Calculated properties

formula & space group & case & theory & remark & result \\
\hline
cubic Si & Fd-3m & interstitial H at the Frank partial of vacancy type, Burgers vector 1/3⟨111⟩, line along ⟨110⟩, fault plane (111), core structure: 5/7 ring, with every atom fourfold, one defect per 15.4 Å of line & dielectric-dependent r²SCAN hybrid on r²SCAN geometries & the same calculation in r2SCAN missed its lab check & binding energy to the dislocation (positive if they attract, Fermi level at mid-gap, charge 0 at the core and +1 in the bulk) 0.84 eV \\
SiC & F-43m & interstitial F at the Si core of the 30° Shockley partial, Burgers vector 1/6⟨112⟩, line along ⟨110⟩, glide plane (111), core structure: glide set, with its core atoms paired along the line, one defect per 12.3 Å of line & HSE06 on r²SCAN geometries & the same calculation in r2SCAN missed its lab check in Si & binding energy to the dislocation (positive if they attract, Fermi level 0.77 eV above the valence band) 3.60 eV; binding energy to the dislocation (positive if they attract, Fermi level 2.23 eV above the valence band) 1.44 eV \\